Relaxed structures from a DFT study of Au on Ga's site at the As core of the Frank partial of vacancy type in GaAs (F-43m)

They can include metastable forms and reference structures, such as a clean host or a free molecule. Learned potentials proposed many of the starting structures, and made any amorphous part.

The defect in the dipole's cell (As308AuGa307, charge -1, net moment 1 μB), relaxed in r2SCAN:
616
Lattice="21.3215 -21.2769 -1.8854 20.0624 21.2769 1.9412 0 0 16.0337" pbc="T T T"
Ga 23.988 -14.352 0.044
As 24.009 -11.885 0.049
Ga 26.344 -11.069 0.018
As 26.314 -8.599 0.039
Ga 28.536 -7.573 0.038
Ga 7.859 -6.66 0.043
As 28.503 -5.17 0.045
Ga 24.018 -4.551 0.047
As 7.896 -4.2 0.03
Ga 10.262 -3.642 -0.042
Ga 3.341 -2.986 0.033
As 24.101 -2.114 0.043
Ga 29.532 -1.677 0.044
Ga 26.36 -1.219 0.027
As 3.477 -0.508 0.046
As 19.105 -18.337 0.092
Ga 21.494 -17.58 0.092
As 21.614 -15.118 0.067
Ga 16.959 -14.1 0.077
As 17.016 -11.635 0.071
Ga 19.366 -10.951 0.066
Ga 12.436 -10.411 0.078
As 19.392 -8.5 0.064
As 12.451 -7.959 0.089
Ga 21.718 -7.761 0.056
Ga 14.82 -7.396 0.06
As 33.076 -7.394 0.053
Ga 35.282 -6.226 0.064
As 21.715 -5.313 0.056
As 14.846 -4.965 0.062
Ga 17.191 -4.332 0.067
Ga 30.55 -3.853 0.055
As 35.281 -3.705 0.06
Ga 37.64 -2.835 0.061
As 17.241 -1.91 0.085
Ga 19.556 -1.172 0.067
Ga 12.641 -0.715 0.104
As 37.709 -0.341 0.05
As 12.722 1.592 0.907
Ga 9.53 7.613 1.768
As 7.442 6.13 1.93
As 14.05 7.681 1.894
As 9.552 10.115 1.928
Ga 11.7 11.398 1.93
Ga 27.511 -14.313 2.009
As 27.514 -11.798 2.046
Ga 25.172 -7.781 2.047
Ga 27.405 -4.365 2.05
As 4.481 -3.873 2.037
As 27.717 -1.935 2.047
As 34.065 -0.287 2.044
Ga 4.786 0.291 2.027
Ga 31.872 1.005 2.033
As 22.982 1.175 2.044
Ga 25.288 1.954 2.035
As 4.937 2.793 2.019
Ga 7.359 3.533 2.017
As 32.155 3.485 2.022
Ga 34.541 4.039 2.025
As 25.289 4.36 2.021
As 18.485 4.534 2.015
Ga 27.636 4.925 2.02
Ga 20.784 5.303 2.012
As 34.661 6.523 2.013
As 27.722 7.357 2.005
As 20.834 7.74 1.991
Ga 30.103 7.859 2.008
Ga 23.149 8.472 1.996
Ga 16.297 8.595 1.955
As 30.128 10.313 1.999
As 23.183 10.913 1.984
As 16.323 11.044 1.964
Ga 25.523 11.589 1.989
Ga 18.621 11.867 1.975
As 25.556 14.031 1.978
As 18.639 14.325 1.962
Ga 20.974 15.095 1.97
As 21.035 17.554 1.96
As 22.665 -18.411 2.106
Ga 17.94 -17.485 2.094
As 25.15 -15.157 2.06
As 18.08 -15.007 2.079
Ga 20.448 -14.279 2.073
As 20.503 -11.815 2.068
As 13.558 -11.338 2.072
Ga 22.847 -11.056 2.056
Ga 15.913 -10.719 2.076
Ga 29.705 -10.568 2.053
As 22.858 -8.595 2.059
As 15.933 -8.269 2.076
As 29.762 -8.107 2.06
As 8.959 -7.583 2.054
Ga 18.281 -7.626 2.07
Ga 11.308 -6.977 2.063
Ga 31.894 -6.742 2.06
As 25.158 -5.324 2.051
As 18.299 -5.187 2.072
As 11.319 -4.497 2.062
Ga 20.614 -4.458 2.063
As 31.885 -4.233 2.059
Ga 13.73 -4.142 2.079
Ga 6.864 -3.227 2.052
Ga 34.054 -2.91 2.058
As 20.685 -2.019 2.061
As 13.706 -1.75 2.088
Ga 22.993 -1.253 2.052
Ga 16.075 -1.071 2.07
As 7.11 -0.743 2.062
Ga 38.949 0.461 2.053
As 16.261 1.325 2.084
Ga 18.525 2.105 2.057
Ga 13.795 5.275 2.102
As 11.345 4.91 2.311
As 12.734 1.546 3.385
As 10.863 6.964 3.678
Ga 12.905 8.334 3.899
As 12.906 10.763 3.938
As 19.962 20.875 3.948
As 12.455 -7.945 4.044
Ga 3.343 -2.974 4.03
Ga 29.529 -1.681 4.025
As 3.479 -0.491 4.005
Ga 1.15 0.393 3.998
As 30.532 0.511 4.041
Ga 35.358 0.528 4.04
Ga 21.854 2.019 4.049
Ga 15.043 2.153 4.006
As 8.574 2.604 4.021
As 35.617 3.058 4.033
Ga 3.733 3.64 3.994
As 28.728 4.12 4.043
As 15.111 4.547 4.021
As 21.89 4.453 4.023
Ga 31.118 4.482 4.039
Ga 24.2 5.191 4.037
Ga 17.383 5.36 4.022
As 31.215 6.937 4.018
Ga 33.582 7.481 4.021
As 24.265 7.619 4.001
As 17.419 7.793 3.974
Ga 26.606 8.268 3.988
Ga 19.718 8.584 3.994
As 26.642 10.7 3.987
As 19.751 11.032 3.984
Ga 29.017 11.238 4
Ga 15.143 11.798 3.962
Ga 22.073 11.785 3.988
As 22.112 14.238 3.976
As 15.154 14.274 3.953
Ga 24.463 14.94 3.986
Ga 17.47 15.139 3.962
As 17.501 17.607 3.953
Ga 19.867 18.399 3.959
As 19.103 -18.339 4.104
Ga 21.49 -17.584 4.109
As 21.6 -15.12 4.084
Ga 23.964 -14.35 4.069
Ga 16.961 -14.105 4.084
As 23.988 -11.884 4.069
As 17.02 -11.64 4.077
Ga 26.309 -11.057 4.052
Ga 19.371 -10.953 4.077
Ga 12.443 -10.398 4.06
As 26.302 -8.591 4.059
As 19.395 -8.502 4.074
Ga 21.722 -7.765 4.068
Ga 28.521 -7.563 4.061
Ga 14.821 -7.381 4.089
As 33.076 -7.436 4.058
Ga 7.862 -6.659 4.064
Ga 35.277 -6.246 4.068
As 21.717 -5.316 4.067
As 28.495 -5.165 4.061
As 14.843 -4.946 4.102
Ga 24.021 -4.557 4.061
Ga 17.19 -4.322 4.075
As 7.902 -4.194 4.07
Ga 30.548 -3.857 4.062
As 35.278 -3.719 4.057
Ga 37.635 -2.841 4.068
As 24.098 -2.119 4.061
As 17.238 -1.901 4.06
Ga 19.553 -1.164 4.053
Ga 26.356 -1.224 4.057
Ga 12.693 -0.767 4.116
As 37.705 -0.345 4.055
Ga 8.242 0.111 4.131
As 26.389 1.156 4.051
As 19.556 1.267 4.088
Ga 11.043 3.29 4.108
Ga 10.268 -3.652 4.167
As 10.346 -1.231 4.8
Ga 28.606 1.831 4.802
Ga 9.564 7.383 5.76
As 7.373 6.142 5.894
As 13.991 7.543 5.929
As 9.6 9.927 5.87
Ga 11.691 11.343 5.939
Ga 27.513 -14.329 6.042
Ga 29.733 -10.653 6.005
As 29.784 -8.172 6.035
As 4.467 -3.861 6.039
Ga 4.662 0.33 6.022
Ga 31.931 0.882 6.042
Ga 25.213 1.919 6.043
As 4.949 2.811 5.989
As 32.151 3.42 6.03
Ga 7.382 3.585 5.984
Ga 34.525 4.03 6.035
As 25.324 4.346 6.027
As 18.483 4.546 6.044
Ga 13.884 5.087 6.043
Ga 27.658 5.06 6.024
Ga 20.787 5.293 6.031
As 34.661 6.515 6.027
As 27.709 7.456 6.012
As 20.847 7.734 5.995
Ga 30.107 7.879 6.015
Ga 16.244 8.525 5.979
Ga 23.159 8.476 6.002
As 30.138 10.329 6.007
As 23.19 10.916 5.993
As 16.286 10.991 5.97
Ga 25.534 11.573 5.999
Ga 18.592 11.846 5.981
As 25.564 14.023 5.992
As 18.626 14.309 5.97
Ga 20.966 15.09 5.976
As 21.034 17.552 5.965
As 22.69 -18.41 6.111
Ga 17.933 -17.482 6.102
As 25.153 -15.16 6.075
As 18.079 -15.005 6.093
Ga 20.448 -14.277 6.092
As 20.504 -11.813 6.085
As 27.516 -11.818 6.053
As 13.548 -11.317 6.078
Ga 22.848 -11.054 6.083
Ga 15.912 -10.734 6.082
As 22.86 -8.593 6.076
As 15.935 -8.29 6.081
Ga 25.175 -7.783 6.074
As 8.98 -7.59 6.062
Ga 18.279 -7.627 6.078
Ga 11.363 -7.098 6.075
Ga 31.896 -6.759 6.057
As 25.16 -5.325 6.069
As 18.292 -5.189 6.079
As 11.41 -4.67 6.078
Ga 20.607 -4.461 6.07
Ga 27.411 -4.372 6.072
As 31.888 -4.244 6.06
Ga 13.741 -4.003 6.096
Ga 6.834 -3.177 6.058
Ga 34.069 -2.934 6.063
As 20.652 -2.025 6.069
As 27.734 -1.941 6.06
As 13.847 -1.554 6.127
Ga 22.964 -1.261 6.06
Ga 16.196 -1.02 6.078
As 6.92 -0.648 6.069
As 34.124 -0.321 6.051
Ga 38.954 0.458 6.061
As 22.936 1.167 6.052
As 16.045 1.384 6.115
Ga 18.377 2.121 6.072
As 12.091 3.439 6.31
As 10.376 -1.194 7.331
Ga 28.607 1.832 7.275
As 10.697 6.894 7.811
Ga 8.325 0.204 7.946
Ga 12.829 8.224 7.927
As 12.877 10.688 7.947
As 7.915 -4.186 8.04
Ga 10.276 -3.623 7.978
Ga 3.35 -2.966 8.043
Ga 26.352 -1.217 8.045
As 3.49 -0.482 8.05
Ga 1.157 0.395 8.031
As 30.53 0.509 8.04
As 26.391 1.163 8.037
As 19.555 1.265 8.048
As 8.585 2.809 8.015
As 35.615 3.056 8.039
Ga 3.774 3.639 7.997
As 28.727 4.127 8.012
As 21.898 4.452 8.037
Ga 31.118 4.484 8.018
Ga 24.206 5.191 8.016
As 31.215 6.939 8.018
Ga 33.578 7.495 8.024
As 24.265 7.619 8.012
As 17.442 7.789 7.981
Ga 26.606 8.266 8.033
Ga 19.735 8.586 7.991
As 26.643 10.697 8.013
As 19.751 11.033 7.985
Ga 29.016 11.235 8.011
Ga 15.112 11.77 7.964
Ga 22.074 11.789 7.993
As 22.112 14.243 7.982
As 15.142 14.258 7.961
Ga 24.461 14.948 7.987
Ga 17.461 15.132 7.969
As 17.5 17.604 7.96
Ga 19.871 18.401 7.967
As 19.983 20.878 7.957
As 19.103 -18.335 8.104
Ga 21.49 -17.579 8.104
As 21.616 -15.117 8.097
Ga 23.991 -14.351 8.098
Ga 16.96 -14.101 8.096
As 24.012 -11.886 8.086
As 17.018 -11.637 8.09
Ga 26.35 -11.078 8.09
Ga 19.367 -10.951 8.087
Ga 12.438 -10.408 8.094
As 26.324 -8.609 8.075
As 19.392 -8.499 8.083
As 12.453 -7.953 8.105
Ga 21.718 -7.76 8.079
Ga 28.565 -7.62 8.066
Ga 14.82 -7.388 8.075
As 33.074 -7.432 8.064
Ga 7.868 -6.653 8.056
Ga 35.274 -6.245 8.079
As 21.712 -5.312 8.075
As 28.521 -5.205 8.062
As 14.846 -4.955 8.073
Ga 24.014 -4.551 8.068
Ga 17.19 -4.319 8.083
Ga 30.552 -3.86 8.063
As 35.278 -3.718 8.073
Ga 37.634 -2.843 8.076
As 24.094 -2.113 8.062
As 17.232 -1.897 8.103
Ga 29.53 -1.685 8.052
Ga 19.549 -1.167 8.085
Ga 12.694 -0.593 8.103
As 37.703 -0.346 8.066
Ga 35.357 0.528 8.062
Ga 21.853 2.018 8.055
Ga 10.726 4.387 8.079
As 15.11 4.537 8.085
Ga 17.382 5.358 8.065
Ga 14.943 2.135 8.216
As 12.588 1.74 8.869
Ga 9.467 7.56 9.786
As 7.38 6.143 9.939
As 14.078 7.681 9.942
As 9.552 10.024 9.938
As 4.5 -3.855 10.043
Ga 6.888 -3.188 10.04
As 7.163 -0.682 10.017
Ga 4.805 0.298 10.029
Ga 31.872 1.004 10.048
As 4.963 2.796 10.017
As 32.154 3.485 10.038
Ga 7.381 3.561 10.019
Ga 34.54 4.039 10.041
As 25.286 4.363 10.04
Ga 27.635 4.926 10.037
Ga 20.801 5.304 10.045
As 34.662 6.523 10.03
As 27.724 7.357 10.022
As 20.843 7.743 10.007
Ga 30.104 7.858 10.024
Ga 23.156 8.477 10.012
Ga 16.325 8.599 9.975
As 30.132 10.311 10.015
As 23.19 10.919 9.999
As 16.307 11.041 9.974
Ga 11.696 11.349 9.952
Ga 25.53 11.595 10.005
Ga 18.612 11.87 9.985
As 25.566 14.04 9.992
As 18.638 14.326 9.976
Ga 20.977 15.101 9.984
As 21.041 17.56 9.975
As 22.665 -18.415 10.107
Ga 17.941 -17.484 10.111
As 25.187 -15.172 10.104
As 18.08 -15.007 10.1
Ga 27.58 -14.365 10.1
Ga 20.449 -14.28 10.099
As 20.504 -11.815 10.09
As 27.555 -11.846 10.103
As 13.557 -11.338 10.087
Ga 22.849 -11.056 10.087
Ga 15.911 -10.717 10.091
Ga 29.785 -10.677 10.145
As 22.861 -8.594 10.079
As 15.931 -8.267 10.09
As 29.806 -8.174 10.081
Ga 25.176 -7.782 10.073
As 8.963 -7.585 10.065
Ga 18.278 -7.621 10.086
Ga 11.311 -6.972 10.078
Ga 31.897 -6.747 10.068
As 25.16 -5.325 10.067
As 18.295 -5.182 10.088
As 11.322 -4.489 10.081
Ga 20.61 -4.454 10.08
Ga 27.411 -4.373 10.053
As 31.891 -4.235 10.063
Ga 13.73 -4.117 10.081
Ga 34.056 -2.908 10.069
As 20.679 -2.016 10.08
As 27.718 -1.941 10.051
As 13.694 -1.721 10.088
Ga 22.987 -1.25 10.069
Ga 16.068 -1.062 10.099
As 34.066 -0.285 10.059
Ga 38.947 0.463 10.064
As 22.98 1.179 10.06
As 16.241 1.333 10.101
Ga 25.286 1.957 10.051
Ga 18.511 2.104 10.074
As 18.507 4.534 10.064
Ga 13.989 5.28 10.1
As 11.581 4.748 10.439
As 12.746 1.485 11.408
As 10.859 6.833 11.626
Ga 12.875 8.31 11.929
Ga 3.34 -2.986 12.035
Ga 29.533 -1.682 12.034
As 3.47 -0.51 11.991
Ga 1.148 0.39 12.002
Ga 15.03 2.144 12.034
As 8.55 2.549 12.033
As 35.618 3.06 12.049
Ga 3.734 3.626 12.001
As 31.215 6.938 12.035
Ga 33.581 7.481 12.036
As 24.266 7.62 12.019
As 17.432 7.792 11.997
Ga 26.607 8.269 12.004
Ga 19.729 8.586 12.009
As 26.644 10.701 12.003
As 12.878 10.755 11.978
As 19.751 11.036 11.993
Ga 29.019 11.236 12.014
Ga 15.122 11.787 11.975
Ga 22.075 11.791 12
As 22.12 14.247 11.99
As 15.149 14.269 11.97
Ga 24.474 14.953 11.997
Ga 17.465 15.136 11.977
As 17.499 17.606 11.968
Ga 19.865 18.398 11.972
As 19.957 20.874 11.957
As 19.109 -18.337 12.119
Ga 21.499 -17.586 12.122
As 21.612 -15.123 12.103
Ga 23.984 -14.359 12.097
Ga 16.957 -14.104 12.1
As 24.004 -11.89 12.09
As 17.016 -11.639 12.093
Ga 26.334 -11.073 12.086
Ga 19.366 -10.952 12.092
Ga 12.442 -10.398 12.075
As 26.315 -8.601 12.075
As 19.392 -8.5 12.089
As 12.453 -7.946 12.059
Ga 21.719 -7.761 12.082
Ga 28.536 -7.567 12.054
Ga 14.818 -7.377 12.1
As 33.094 -7.364 12.077
Ga 7.858 -6.666 12.068
Ga 35.295 -6.211 12.084
As 21.716 -5.313 12.081
As 28.501 -5.168 12.06
As 14.838 -4.941 12.107
Ga 24.02 -4.552 12.072
Ga 17.186 -4.323 12.093
As 7.897 -4.203 12.062
Ga 30.552 -3.857 12.065
As 35.286 -3.695 12.073
Ga 37.643 -2.829 12.083
As 24.1 -2.115 12.073
As 17.232 -1.901 12.083
Ga 19.548 -1.165 12.075
Ga 26.361 -1.224 12.067
Ga 12.676 -0.804 12.149
As 37.71 -0.336 12.07
Ga 8.229 0.066 12.144
As 30.533 0.511 12.057
Ga 35.36 0.531 12.055
As 26.391 1.156 12.064
As 19.552 1.266 12.102
Ga 21.852 2.018 12.065
As 28.729 4.121 12.06
As 15.098 4.54 12.112
As 21.894 4.453 12.056
Ga 31.119 4.482 12.055
Ga 24.203 5.192 12.061
Ga 17.38 5.357 12.067
Ga 10.261 -3.667 12.191
Ga 11.043 3.089 12.171
As 10.329 -1.255 12.841
Ga 28.607 1.832 12.817
As 7.469 5.917 13.939
Ga 10.008 6.088 13.859
Ga 29.781 -10.568 14.01
As 6.859 -0.744 14.033
Ga 4.615 0.266 14.029
As 4.878 2.731 13.991
Ga 7.28 3.434 14.006
As 32.152 3.421 14.047
As 25.33 4.344 14.046
Ga 27.661 5.062 14.041
As 34.658 6.515 14.043
As 27.709 7.456 14.029
As 14.016 7.626 13.958
As 20.844 7.733 14.015
Ga 30.106 7.88 14.032
Ga 23.158 8.474 14.02
Ga 16.271 8.567 13.991
As 9.767 9.923 14.01
As 30.136 10.33 14.024
As 23.185 10.914 14.007
As 16.297 11.024 13.984
Ga 11.691 11.448 13.99
Ga 25.529 11.57 14.013
Ga 18.601 11.857 13.991
As 25.559 14.02 14.006
As 18.631 14.318 13.984
Ga 20.968 15.092 13.989
As 21.032 17.551 13.977
As 22.688 -18.412 14.131
Ga 17.938 -17.483 14.119
As 25.208 -15.17 14.08
As 18.076 -15.005 14.107
Ga 27.614 -14.371 14.05
Ga 20.444 -14.279 14.102
As 20.501 -11.814 14.096
As 27.581 -11.831 14.057
As 13.546 -11.317 14.094
Ga 22.843 -11.053 14.087
Ga 15.909 -10.731 14.097
As 22.86 -8.591 14.085
As 15.932 -8.287 14.094
As 29.773 -8.105 14.059
Ga 25.174 -7.775 14.074
As 8.972 -7.591 14.077
Ga 18.277 -7.629 14.093
Ga 11.358 -7.112 14.092
Ga 31.894 -6.724 14.078
As 25.161 -5.319 14.077
As 18.292 -5.193 14.093
As 11.405 -4.689 14.097
Ga 20.608 -4.463 14.086
Ga 27.412 -4.366 14.071
As 31.883 -4.215 14.079
Ga 13.738 -4.031 14.113
As 4.44 -3.89 14.053
Ga 6.806 -3.24 14.055
Ga 34.071 -2.921 14.08
As 20.656 -2.027 14.084
As 27.741 -1.937 14.067
Ga 22.969 -1.262 14.075
Ga 16.184 -1.037 14.108
As 34.127 -0.314 14.069
Ga 38.96 0.461 14.077
Ga 31.932 0.884 14.058
As 22.938 1.165 14.066
As 16.05 1.37 14.13
Ga 25.215 1.916 14.058
Ga 18.383 2.117 14.088
Ga 34.527 4.03 14.052
As 18.467 4.543 14.086
Ga 13.782 5.202 14.062
Ga 20.777 5.292 14.059
As 13.835 -1.587 14.154
As 11.516 4.215 14.245
Ga 28.607 1.835 15.29
As 10.306 -1.219 15.371
As 10.552 7.712 15.585
Ga 12.871 8.416 15.925
Ga 8.132 0.068 15.98
As 8.315 2.523 16.04
Ga 3.772 3.625 16.016
As 28.729 4.129 16.029
Ga 31.12 4.484 16.036
Ga 24.208 5.189 16.032
As 31.214 6.94 16.035
Ga 33.576 7.496 16.041
As 24.262 7.617 16.03
As 17.425 7.787 15.998
Ga 26.604 8.265 16.05
Ga 19.723 8.577 16.011
As 26.637 10.695 16.029
As 12.953 10.839 15.971
As 19.742 11.026 16
Ga 29.01 11.234 16.027
Ga 15.174 11.844 15.994
Ga 22.064 11.777 16.009
As 22.099 14.229 15.998
As 15.169 14.311 15.98
Ga 24.445 14.927 16.004
Ga 17.484 15.159 15.988
As 17.512 17.624 15.977
Ga 19.881 18.408 15.983
As 19.991 20.883 15.971
Ga 1.156 0.392 16.051
As 30.531 0.516 16.057
Ga 35.36 0.529 16.082
As 26.392 1.161 16.053
As 19.559 1.26 16.064
Ga 21.857 2.014 16.07
As 35.618 3.057 16.057
As 21.902 4.448 16.053
As 14.978 4.56 16.103
Ga 17.29 5.354 16.072
Ga 15.012 2.165 16.228
Au 10.735 2.811 16.215
